Computed values

With binary-encounter-Bethe (BEB) theory on Hartree-Fock orbitals with an ωB97M-V threshold, we obtain for gaseous SiMe(OMe) (name: methoxo(methyl)silicon) (remark: not checked against measurements) a total EI cross section (70 eV) of 10.6 Å², a total EI cross section (100 eV) of 10.2 Å², a total EI cross section (200 eV) of 8.06 Å², a total EI cross section (500 eV) of 4.70 Å² and a total EI cross section (1000 eV) of 2.84 Å². With binary-encounter-Bethe (BEB) theory on Hartree-Fock orbitals with an ωB97M-V threshold, we obtain for gaseous P(SiH3)3 (name: tris(silyl)phosphine) (remark: not checked against measurements) a total EI cross section (70 eV) of 16.3 Å², a total EI cross section (100 eV) of 15.1 Å², a total EI cross section (200 eV) of 11.1 Å², a total EI cross section (500 eV) of 6.11 Å² and a total EI cross section (1000 eV) of 3.61 Å².